First-principles data

HISS predicts that hexagonal Gd2O3 (P-3m1) has a net magnetization of 2.80 μ_B/atom.
r²SCAN gives RuPtAl2 (P4/mmm) a ΔEf of -1.01 eV per atom.